DFT results

[r2SCAN+U] Ni2FeRhO6 [R3], 600 K: phonon frequency below which 50% of the heat is carried = 86 1/cm, phonon frequency below which 90% of the heat is carried = 207 1/cm